Simulation summary

## RuCo2Ni2Al5 [Cm]
PBEsol results
remark: doubtful: it relaxed to a cell whose proportions differ from the given one's by over 8%
density of states N(E) averaged over approximately EF ± 0.2 eV: 0.468 states/eV per atom
spin polarization ratio near the Fermi energy: 2.93 %
largest atomic spin magnetic moment: 0.641 μ_B

## Y2IrPt3Al4 [P-4m2], Ga substituting for Al (site 1 of 3), 1 in 16
BEEF-vdW results
density of states N(E) averaged over approximately EF ± 0.4 eV: 0.551 states/eV per atom

## orthorhombic Nb2MgS4 [#58], (100) face, 14.3 Å thick film
TASK results
CBM depth below vacuum: 4.16 eV

## rhombohedral AlMo2C [#160], (11-20) face, 9.0 Å thick film
r²SCAN+SOC results
electron work function: 3.99 eV

## LuCo2Ge2 [I4/mmm], (100) surface, 7.7 Å film
PBEsol results
calculated VBM–CBM gap: 0.00 eV

## cubic Fe [#225], (111) face, 7.9 Å thick film
rMS-RPBEl results
calculated VBM–CBM gap: 0.00 eV
experiment: bulk Fe (Im-3m): band gap 0 eV (a metal, no gap)

## 8H-SiC, In incorporated on the Si sublattice (site 3 of 4), 12.5% In doping
PBEsol results
remark: doubtful
total spin magnetic moment of the cell: 0.210 μ_B
largest atomic spin magnetic moment: 0.126 μ_B

## orthorhombic PdSe2, Zr incorporated on the Pd sublattice, sublattice concentration 1/8
r²SCAN+SOC results
remark: doubtful: it includes the strain energy of another functional's geometry
substitution energy E_sub: -1.84 eV

## cubic Ti6CSb2 [#225], (101) face, 9.6 Å thick film
BEEF-vdW results
electron work function: 4.14 eV

## rhombohedral AlYCO [#166]
PBEsol results
second-order elastic constant C13: 103.4 GPa
second-order elastic constant C33: 272.1 GPa
second-order elastic constant C44: 112.1 GPa
isotropic Poisson ratio (VRH): 0.227
polycrystalline longitudinal sound velocity: 8.226 km/s
S-wave velocity of the polycrystalline material: 4.886 km/s

## tetragonal Sc2Y2Ge2N [#139]
HSE06 results
density of states N(E) averaged over approximately EF ± 0.4 eV: 0.512 states/eV per atom

## PtPdCu2 [Fm-3m], (110) surface, 8.4 Å film
LDA results
remark: doubtful: it includes the strain energy of another functional's geometry
E_surf: 2.02 J/m^2

## ZrTi2Sn2Se10, sheet
HSE06 results
CBM depth below vacuum: 5.20 eV

## MgPd5Al4 [P4/mmm]
r²SCAN+SOC results
remark: doubtful: it includes the strain energy of another functional's geometry
heat of formation: -0.88 eV/atom

## AgFeF4 [Cmcm], Ru substituting for Fe, 1 in 6
HSE06 results
remark: not the ground state; doubtful
calculated largest eigenvalue gap in the neighborhood of the Fermi level: 1.815 eV

## orthorhombic AlGaPt2Zr2 [#38]
r2SCAN results
calculated VBM–CBM gap: 0.00 eV